Relaxed structures from a DFT study of these cases:
- an O vacancy with added F near the interface of SiO2 on Si(001) (model 2)
- an O vacancy near the interface of SiO2 on Si(001) (model 2)

They can include metastable forms and reference structures, such as a clean host or a free molecule. Learned potentials proposed many of the starting structures, and made any amorphous part.

A periodic cell (FH6O83Si167, net moment 1 μB), relaxed in HSE06:
257
Lattice="12.1738 0 0 0 12.1738 0 0.0833 -0.0539 29.9199" pbc="T T T"
H 12.081 8.176 0.072
Si 9.033 6.955 0.228
Si 7.023 10.757 0.55
Si 4.088 5.258 0.682
O 7.819 7.936 0.688
Si 0.918 0.42 0.834
O 8.578 5.582 0.948
Si 10.033 3.022 1.106
O 3.854 6.805 1.086
Si 11.125 7.763 1.111
H 3.51 1.239 1.155
Si 4.897 1.764 1.239
Si 12.165 4.112 1.241
O 2.027 11.441 1.168
Si 10.898 11.654 1.284
O 2.96 9.111 1.903
Si 7.291 8.857 1.955
Si 6.134 0.059 2.224
Si 1.107 2.35 2.306
Si 8.711 4.603 2.251
Si 4.721 3.767 2.38
Si 3.516 7.664 2.43
Si 9.897 1.162 2.492
Si 12.021 6.082 2.482
Si 10.968 9.664 2.483
Si 2.492 10.574 2.47
Si 6.714 4.288 3.549
Si 5.562 8.022 3.52
Si 7.905 0.679 3.646
Si 9.003 9.209 3.632
Si 4.334 11.509 3.621
Si 2.933 3.019 3.681
Si 1.766 6.692 3.712
Si 10.243 5.477 3.836
Si 0.61 10.236 3.838
Si 11.62 1.832 3.879
Si 6.101 6.144 4.904
Si 3.65 1.178 4.974
Si 7.28 2.495 4.999
Si 4.911 9.732 5.026
Si 8.461 11.015 5.026
Si 2.362 4.852 5.05
Si 9.605 7.371 5.051
Si 0.015 12.124 5.128
Si 10.943 3.673 5.162
Si 1.191 8.443 5.174
Si 4.258 5.496 6.307
Si 1.859 0.585 6.409
Si 5.454 1.849 6.351
Si 9.083 3.055 6.429
Si 7.825 6.726 6.411
Si 11.466 7.909 6.434
Si 3.07 9.111 6.401
Si 6.674 10.383 6.41
Si 10.303 11.565 6.405
Si 0.587 4.291 6.484
Si 6.062 0.036 7.739
Si 4.842 3.676 7.716
Si 3.645 7.289 7.738
Si 9.712 1.219 7.764
Si 1.217 2.418 7.765
Si 8.468 4.894 7.763
Si 12.108 6.11 7.811
Si 7.246 8.555 7.77
Si 10.898 9.752 7.775
Si 2.437 10.939 7.758
Si 7.892 0.61 9.105
Si 11.557 1.808 9.121
Si 3.023 3.06 9.116
Si 6.651 4.267 9.114
Si 10.287 5.484 9.149
Si 1.795 6.741 9.11
Si 5.426 7.94 9.12
Si 9.075 9.148 9.125
Si 0.576 10.361 9.102
Si 4.239 11.598 9.095
Si 2.394 4.904 10.448
Si 12.165 -0.014 10.507
Si 3.616 1.215 10.481
Si 7.255 2.413 10.456
Si 10.918 3.633 10.465
Si 6.057 6.117 10.455
Si 9.691 7.339 10.48
Si 1.172 8.563 10.486
Si 4.81 9.787 10.455
Si 8.5 10.98 10.488
Si 5.44 1.799 11.832
Si 9.086 2.989 11.8
Si 0.562 4.303 11.803
Si 4.23 5.51 11.793
Si 7.869 6.743 11.823
Si 11.503 7.963 11.847
Si 2.984 9.225 11.831
Si 6.631 10.412 11.787
Si 1.818 0.585 11.887
Si 10.341 11.543 11.874
Si 1.213 2.482 13.13
Si 4.85 3.661 13.12
Si 8.463 4.846 13.079
Si 3.607 7.373 13.087
Si 7.259 8.632 13.127
Si 5.995 -0.024 13.241
Si 9.694 1.184 13.211
Si 12.062 6.118 13.166
Si 10.941 9.745 13.31
Si 2.397 10.95 13.359
Si 1.768 6.779 14.389
Si 5.428 7.999 14.423
Si 11.57 1.886 14.465
Si 3.055 3.063 14.476
Si 6.681 4.239 14.463
Si 10.209 5.452 14.495
Si 7.842 0.541 14.562
Si 9.021 9.235 14.588
Si 0.559 10.357 14.786
Si 4.252 11.514 14.751
Si 2.493 4.999 15.665
Si 6.154 6.176 15.662
Si 9.092 7.159 15.676
Si 7.383 2.448 15.822
Si 3.654 1.315 15.939
Si 10.942 3.68 15.854
Si 12.154 0.202 15.974
Si 1.289 8.395 16.034
Si 4.934 9.594 16.104
Si 8.478 11.014 16.104
O 7.636 6.674 16.263
Si 0.581 4.665 16.995
Si 4.164 6.059 16.971
F 9.922 7.44 17.01
Si 10.117 0.251 17.179
Si 5.561 1.994 17.176
Si 9.331 2.565 17.177
Si 1.767 1.033 17.312
Si 3.313 8.281 17.285
Si 6.815 9.98 17.528
Si 0.386 6.9 17.597
O 5.344 3.366 18.017
O 5.999 0.865 18.254
H 2.13 12.129 18.264
Si 1.486 3.137 18.491
Si 4.323 4.454 18.637
O 9.085 3.256 18.66
O 10.675 9.89 18.696
O 11.583 7.356 18.815
O 3.093 8.566 18.899
O 2.943 3.679 18.984
Si 5.999 11.608 18.992
Si 10.678 11.44 19.205
Si 7.455 8.44 19.359
Si 10.574 8.457 19.442
O 6.463 7.14 19.485
O 9.025 7.99 19.463
O 4.51 11.357 19.585
O 0.597 3.009 19.832
O 12.143 11.808 19.817
O 4.972 4.998 20.009
Si 8.971 3.056 20.263
O 6.976 11.642 20.279
O 9.604 11.673 20.4
Si 3.061 8.334 20.506
O 8.122 1.732 20.578
Si 5.533 6.39 20.598
H 7.18 9.24 20.568
O 2.381 0.037 20.824
O 10.423 2.811 20.897
O 11.186 8.724 20.914
Si 8.242 0.171 20.968
O 8.285 4.326 20.995
O 4.254 7.325 20.954
O 1.599 7.838 20.991
Si 3.697 11.277 20.974
Si 0.804 -0.031 21.168
Si 11.991 2.78 21.211
O 3.294 9.744 21.24
Si 0.155 7.92 21.73
O 0.275 1.353 21.798
O 11.762 6.414 21.837
O 6.427 5.963 21.884
O 4.602 11.738 22.222
O 0.123 3.886 22.323
Si 7.383 4.714 22.292
O 0.633 11.003 22.269
H 8.2 -0.017 22.418
O 6.558 3.388 22.732
Si 12.022 5.32 22.98
O 0.212 8.652 23.18
Si 0.075 10.225 23.549
O 8.272 5.141 23.58
Si 4.63 0.001 23.77
O 4.98 1.567 23.791
O 1.162 5.8 23.761
O 10.726 10.72 23.797
O 10.817 5.33 24.038
Si 6.128 2.637 24.099
O 3.181 11.9 24.425
Si 9.446 4.774 24.636
O 5.747 11.388 24.614
O 7.375 1.87 24.805
O 9.614 3.168 24.776
O 8.229 10.617 24.8
O 0.979 10.539 24.858
O 3.243 5.189 25.033
O 5.596 6.359 24.953
O 6.334 8.874 24.971
Si 9.748 11.081 25.033
O 5.518 3.747 25.088
O 9.682 0.524 25.226
Si 1.665 5.401 25.223
Si 8.865 1.907 25.448
Si 6.744 10.384 25.362
Si 4.755 5.091 25.501
Si 2.396 10.995 25.497
O 0.974 3.985 25.642
Si 6.037 7.596 25.891
O 3.293 9.714 25.907
O 9.184 5.453 26.086
O 1.307 6.616 26.234
O 10.333 10.183 26.238
O 2.896 2.458 26.608
O 7.358 7.226 26.74
O 0.439 1.567 26.85
Si 1.364 2.919 26.803
O 4.842 7.91 26.929
O 2.149 11.782 26.883
O 8.765 2.203 27.029
O 6.667 10.55 26.989
O 4.749 5.161 27.116
H 3.609 2.665 27.217
Si 8.266 6.016 27.294
Si 3.726 9 27.3
O 12.028 8.508 27.516
Si 1.098 7.436 27.614
Si 11.14 9.879 27.59
Si 0.905 0.239 27.687
O 7.304 4.804 27.795
O 12.021 11.209 27.872
O 2.43 8.3 27.959
O 5.413 2.921 28.107
O 1.12 3.707 28.176
Si 5.765 4.509 28.17
O 5.483 0.293 28.284
O 4.425 10.047 28.331
Si 5.83 10.872 28.366
O 9.288 0.16 28.528
Si 8.862 1.72 28.55
O 9.128 6.595 28.541
O 0.908 6.293 28.762
O 10.012 9.799 28.775
Si 5.844 1.671 29.057
O 1.267 0.744 29.186
O 7.438 1.807 29.299
Si 1.287 4.802 29.327
O 9.842 2.664 29.419
O 5.462 5.134 29.618
Si 9.394 11.097 29.603
O 2.852 4.734 29.789

A periodic cell (FH6O83Si167, net moment 1 μB), relaxed in HSE06:
257
Lattice="12.1738 0 0 0 12.1738 0 0.0833 -0.0539 29.9199" pbc="T T T"
H 12.095 8.173 0.066
Si 9.043 6.952 0.225
Si 7.029 10.756 0.548
Si 4.099 5.26 0.685
O 7.832 7.936 0.685
Si 0.934 0.416 0.827
O 8.591 5.581 0.952
Si 10.047 3.018 1.103
O 3.877 6.808 1.086
Si 11.14 7.758 1.106
H 3.525 1.235 1.164
Si 4.913 1.763 1.239
Si 0.007 4.106 1.235
O 2.043 11.437 1.164
Si 10.912 11.65 1.274
O 2.981 9.11 1.903
Si 7.308 8.855 1.954
Si 6.152 0.059 2.224
Si 1.126 2.346 2.301
Si 8.73 4.598 2.251
Si 4.738 3.766 2.379
Si 3.537 7.664 2.431
Si 9.921 1.157 2.491
Si 12.04 6.077 2.477
Si 10.988 9.661 2.477
Si 2.51 10.574 2.468
Si 6.734 4.282 3.547
Si 5.583 8.019 3.518
Si 7.93 0.672 3.644
Si 9.025 9.202 3.629
Si 4.354 11.507 3.62
Si 2.953 3.013 3.68
Si 1.786 6.687 3.71
Si 10.266 5.469 3.835
Si 0.63 10.231 3.835
Si 11.646 1.823 3.879
Si 6.127 6.141 4.899
Si 3.675 1.174 4.976
Si 7.305 2.487 4.996
Si 2.385 4.847 5.049
Si 9.632 7.365 5.048
Si 4.934 9.729 5.024
Si 8.489 11.007 5.024
Si 0.043 12.116 5.133
Si 10.969 3.664 5.162
Si 1.215 8.44 5.173
Si 5.482 1.841 6.349
Si 4.285 5.493 6.301
Si 1.892 0.572 6.417
Si 9.109 3.043 6.427
Si 7.851 6.718 6.406
Si 11.493 7.902 6.433
Si 3.097 9.107 6.402
Si 6.701 10.374 6.405
Si 10.33 11.554 6.407
Si 0.613 4.281 6.486
Si 6.091 0.024 7.736
Si 4.877 3.675 7.706
Si 3.674 7.284 7.736
Si 9.733 1.206 7.765
Si 1.245 2.406 7.766
Si 8.499 4.886 7.758
Si 12.136 6.102 7.811
Si 7.277 8.546 7.764
Si 10.932 9.743 7.78
Si 2.48 10.93 7.775
Si 7.913 0.592 9.11
Si 11.58 1.789 9.117
Si 3.062 3.056 9.101
Si 6.684 4.261 9.111
Si 10.315 5.476 9.146
Si 1.826 6.733 9.108
Si 5.459 7.93 9.117
Si 9.103 9.137 9.122
Si 0.614 10.349 9.11
Si 4.293 11.582 9.117
Si 2.433 4.893 10.437
Si 3.661 1.222 10.471
Si 7.271 2.4 10.451
Si 10.941 3.616 10.453
Si 6.098 6.114 10.451
Si 9.722 7.332 10.479
Si 1.218 8.551 10.494
Si 4.882 9.766 10.482
Si 8.528 10.96 10.494
Si 12.188 12.145 10.513
Si 9.108 2.96 11.782
Si 0.595 4.283 11.775
Si 4.271 5.5 11.78
Si 7.905 6.738 11.83
Si 11.537 7.956 11.843
Si 3.041 9.213 11.837
Si 6.708 10.366 11.848
Si 1.856 0.603 11.856
Si 5.465 1.804 11.855
Si 10.364 11.507 11.884
Si 8.473 4.816 13.043
Si 1.237 2.479 13.122
Si 4.864 3.676 13.15
Si 12.094 6.091 13.123
Si 3.686 7.358 13.09
Si 9.708 1.157 13.197
Si 7.385 8.593 13.226
Si 6.026 12.136 13.242
Si 10.986 9.719 13.341
Si 2.446 10.98 13.31
Si 1.79 6.796 14.33
Si 11.589 1.843 14.434
Si 10.231 5.396 14.422
Si 3.045 3.1 14.499
Si 6.716 4.248 14.475
Si 5.509 7.974 14.461
Si 7.87 0.507 14.563
Si 0.629 10.405 14.736
Si 4.261 11.534 14.735
Si 9.174 9.109 14.755
Si 2.46 5.062 15.677
Si 6.291 6.182 15.734
Si 7.375 2.425 15.807
Si 10.94 3.619 15.799
Si 3.648 1.332 15.936
Si 9.345 6.991 15.902
Si 1.37 8.472 15.893
Si 12.174 0.195 15.97
Si 4.907 9.599 16.073
Si 8.513 10.978 16.116
O 7.78 6.607 16.389
Si 0.479 4.733 16.952
Si 4.203 6.076 16.955
Si 10.121 0.268 17.157
Si 5.548 2.008 17.174
Si 9.302 2.531 17.163
Si 1.755 1.084 17.306
Si 3.298 8.274 17.276
Si 6.775 10.003 17.503
Si 10.979 6.357 17.591
O 5.291 3.373 18.015
H 2.125 0.043 18.294
O 5.996 0.898 18.267
Si 1.406 3.204 18.457
O 11.457 7.588 18.539
Si 4.285 4.479 18.624
F 10.138 5.406 18.575
O 8.94 3.045 18.685
O 10.572 10.043 18.738
O 2.866 3.76 18.936
O 3.048 8.549 18.878
Si 6.004 11.63 18.979
Si 10.667 11.584 19.236
O 8.972 8.058 19.328
Si 7.382 8.463 19.308
Si 10.505 8.581 19.391
O 6.418 7.145 19.452
O 4.525 11.37 19.594
O 0.546 3.045 19.81
O 12.162 11.883 19.807
O 4.926 5.007 20.008
O 7.029 11.637 20.227
Si 8.905 3.023 20.3
Si 3.027 8.342 20.486
H 7.14 9.23 20.547
O 9.644 11.841 20.467
Si 5.499 6.401 20.582
O 2.399 0.072 20.843
O 8.038 1.763 20.799
O 10.385 2.8 20.882
O 4.224 7.342 20.942
O 11.158 8.719 20.851
Si 8.215 0.181 21.035
O 8.252 4.342 20.979
O 1.565 7.843 20.965
Si 3.698 11.286 20.974
Si 0.816 0.019 21.169
Si 11.951 2.806 21.194
O 3.255 9.759 21.207
Si 0.121 7.935 21.694
O 0.287 1.402 21.798
O 11.727 6.434 21.822
O 6.406 5.991 21.864
O 4.618 11.706 22.226
O 0.073 3.914 22.305
Si 7.358 4.739 22.279
O 0.617 11.039 22.252
H 8.125 12.022 22.455
O 6.514 3.433 22.738
Si 11.993 5.345 22.97
O 0.174 8.682 23.135
Si 12.235 10.251 23.526
O 8.257 5.164 23.562
O 1.141 5.812 23.745
Si 4.634 -0.003 23.767
O 4.979 1.564 23.768
O 10.714 10.745 23.785
O 10.797 5.363 24.037
Si 6.106 2.653 24.092
O 3.179 11.9 24.412
Si 9.426 4.795 24.623
O 5.745 11.396 24.629
O 7.362 1.897 24.796
O 9.6 3.189 24.764
O 0.975 10.541 24.833
O 8.226 10.616 24.805
O 3.227 5.217 25.024
O 5.597 6.353 24.96
O 6.326 8.876 24.97
Si 9.741 11.098 25.027
O 5.477 3.739 25.096
O 9.664 0.541 25.212
Si 1.647 5.415 25.209
Si 8.853 1.927 25.437
Si 6.742 10.383 25.367
Si 4.735 5.096 25.504
Si 2.389 10.997 25.482
O 0.964 3.995 25.632
Si 6.03 7.598 25.892
O 3.282 9.717 25.9
O 9.163 5.468 26.074
O 1.286 6.628 26.221
O 10.34 10.205 26.228
O 2.895 2.462 26.569
O 0.437 1.577 26.85
Si 1.366 2.926 26.787
O 7.347 7.24 26.752
O 4.828 7.911 26.922
O 2.14 11.789 26.864
O 8.766 2.214 27.022
O 6.668 10.542 26.994
O 4.727 5.16 27.119
H 3.608 2.65 27.184
Si 8.253 6.022 27.291
Si 3.716 9.005 27.294
O 12.021 8.515 27.51
Si 1.089 7.441 27.607
Si 11.138 9.89 27.583
Si 0.905 0.246 27.681
O 7.29 4.806 27.778
O 12.022 11.217 27.872
O 2.42 8.305 27.952
O 5.406 2.918 28.101
O 1.15 3.711 28.165
Si 5.754 4.507 28.162
O 5.485 0.29 28.283
O 4.419 10.049 28.325
Si 5.828 10.869 28.368
O 9.288 0.166 28.522
Si 8.865 1.727 28.542
O 9.125 6.588 28.539
O 0.908 6.293 28.751
O 10.008 9.805 28.764
Si 5.846 1.671 29.052
O 1.283 0.743 29.179
O 7.439 1.814 29.289
Si 1.297 4.805 29.319
O 9.847 2.665 29.416
O 5.468 5.129 29.615
Si 9.396 11.103 29.597
O 2.857 4.746 29.797
